DFT results

Pb6S5Se (P-3m1), +4.5% biaxial strain in the (0001) plane, other dimensions held; revPBE; directionally averaged hole effective mass (harmonic mean): 0.200 m0
zinc-blende silver bromide, +1.5% biaxial strain in (001), no Poisson relaxation; DFT (PBE); directionally averaged hole effective mass (harmonic mean): 0.607 m0; total energy per atom referenced to zero strain: 2.307 meV/atom; ⟨σ$_{∥}$⟩ (tension positive): 0.802 GPa; vs lab value: unstrained AgBr (Fm-3m): hole mass 0.79 m_e (single crystal, polaron mass; one of two values from band anisotropy, cyclotron resonance)
Sc2InAl2N5 (R-3m), +4.5% biaxial strain in the (0001) plane; DFT (PBEsol); directionally averaged hole effective mass (harmonic mean): 0.612 m0; total energy per atom referenced to zero strain: 60.93 meV/atom; ⟨σ$_{∥}$⟩ (tension positive): 19.64 GPa
HfO$_{7}$TiY$_{2}$ (Cm, #8); DFT (PBE); directionally averaged hole effective mass (harmonic mean): 4.099 m0
ZnPbSeTe (P3m1); WC; directionally averaged hole effective mass (harmonic mean): 0.376 m0
Ge$_{5}$N$_{8}$Si (Cc, #9), -2.4% biaxial strain in (001), no Poisson relaxation; DFT (PBE) (remark: doubtful); directionally averaged hole effective mass (harmonic mean): 1.723 m0
Sb$_{3}$ScSeTe$_{5}$ (Pm, #6); DFT (LDA); directionally averaged hole effective mass (harmonic mean): 0.110 m0
lonsdaleite (C) (P63/mmc), at 6 GPa; DFT (LDA); directionally averaged hole effective mass (harmonic mean): 0.461 m0; vs lab value: C (diamond, Fd-3m) at ambient pressure: hole mass 0.75 m_e (300 K, density-of-states)
Ga5AlN6 (R3), +0.5% uniaxial strain along [0001]; r2SCAN+D3(BJ); directionally averaged hole effective mass (harmonic mean): 0.493 m0
AlIn$_{3}$O$_{6}$ (R3, #146), +4.5% shear deformation between [11$\bar{2}$0] and [0001]; DFT (PBE) (remark: doubtful); directionally averaged hole effective mass (harmonic mean): 2.396 m0
PbZrO$_{3}$ (lead zirconate) (Amm2, #38), +2% (001) biaxial strain; GLLB-SC; directionally averaged hole effective mass (harmonic mean): 0.754 m0
C$_{2}$HfSi (P6$_{3}$mc, #186); DFT (PBE); directionally averaged hole effective mass (harmonic mean): 1.207 m0
CdHgI$_{4}$ (P$\bar{4}$m2, #115); PBE+D3(BJ); directionally averaged hole effective mass (harmonic mean): 0.552 m0; G$_{H}$: 5.54 GPa; E$_{Hill}$: 14.65 GPa; elastic modulus C$_{11}$: 30.22 GPa; elastic modulus C$_{12}$: 4.60 GPa
GeO$_{6}$SiTi (P2, #3), uniaxially strained by -2.4% along [001]; mBJ (remark: doubtful); directionally averaged hole effective mass (harmonic mean): 3.323 m0
Ca3PI3 (Pm-3m); DFT (PBE); directionally averaged hole effective mass (harmonic mean): 0.385 m0; G$_{H}$: 19.69 GPa; E$_{Hill}$: 48.84 GPa; elastic modulus C$_{11}$: 71.31 GPa; elastic modulus C$_{12}$: 11.27 GPa
rutile hafnium oxide (P4$_{2}$/mnm, #136), under uniaxial strain of +3% in the [110] direction, other dimensions fixed; DFT (PBE); directionally averaged hole effective mass (harmonic mean): 2.265 m0
RbZn2BO3H2 (R32), on the lattice of RbZn2BO3F2; DFT (r2SCAN) (remark: doubtful); directionally averaged hole effective mass (harmonic mean): 3.862 m0
delta-lithium aluminate; DFT (LDA); directionally averaged hole effective mass (harmonic mean): 1.312 m0
Pb$_{3}$S$_{2}$Se$_{2}$Sr (R$\bar{3}$m, #166); DFT (PBE); directionally averaged hole effective mass (harmonic mean): 0.217 m0
Al$_{3}$GaIn$_{2}$P$_{6}$ (Cm, #8); DFT (PBE) (remark: doubtful); directionally averaged hole effective mass (harmonic mean): 0.281 m0
C$_{14}$GeSn (Amm2, #38); GFN1-xTB (tight binding); directionally averaged hole effective mass (harmonic mean): 0.581 m0; G$_{H}$: 249.2 GPa; E$_{Hill}$: 611.6 GPa; Hill-averaged Poisson ratio: 0.227; longitudinal wave speed c$_{L}$ in a polycrystal: 11.65 km s⁻¹
CsSi (cesium monosilicide) (I4$_{1}$/acd, #142), +2.25% biaxial strain in (100), no Poisson relaxation; DFT (PBE); directionally averaged hole effective mass (harmonic mean): 1.233 m0
In4PAs3 (I-42m); mBJ; directionally averaged hole effective mass (harmonic mean): 0.115 m0
Hf3SnO8 (Pmm2); DFT (PBEsol); directionally averaged hole effective mass (harmonic mean): 1.380 m0
LiBiO$_{3}$ (lithium bismuthate) (R$\bar{3}$, #148); r2SCAN+D4; directionally averaged hole effective mass (harmonic mean): 2.585 m0
HgPb$_{3}$Se$_{4}$ (R$\bar{3}$m, #166); LAK; directionally averaged hole effective mass (harmonic mean): 0.575 m0
Hg$_{2}$Pb$_{2}$S$_{3}$Se (P3m1, #156); DFT (PBEsol) (remark: doubtful: the gap is so narrow that the bands may be inverted); directionally averaged hole effective mass (harmonic mean): 0.186 m0
MgV$_{2}$O$_{6}$ (magnesium metavanadate) (C2/m, #12); DFT (PBE); directionally averaged hole effective mass (harmonic mean): 3.744 m0
CuLu$_{3}$S$_{3}$Te$_{2}$ (P$\bar{6}$2m, #189), +3% (10$\bar{1}$0) biaxial strain; PBEsol+D3 (remark: doubtful); directionally averaged hole effective mass (harmonic mean): 0.739 m0
CdHg$_{2}$Te$_{3}$ (C2, #5), uniaxially strained by +1.5% along [100]; PBE+D4; directionally averaged hole effective mass (harmonic mean): 0.569 m0
15R-SiC (R3m), +2.4% biaxial strain in the (0001) plane, other dimensions held; revTPSS; directionally averaged hole effective mass (harmonic mean): 0.511 m0; total energy per atom referenced to zero strain: 21.07 meV/atom; ⟨σ$_{∥}$⟩ (tension positive): 13.19 GPa; vs lab value: unstrained SiC (6H, P63mc): hole mass 1 m_e (single overall value)
Cs2LiGaH4F2 (C2/m), +2% uniaxial strain along [001]; PBE+D4; directionally averaged hole effective mass (harmonic mean): 1.032 m0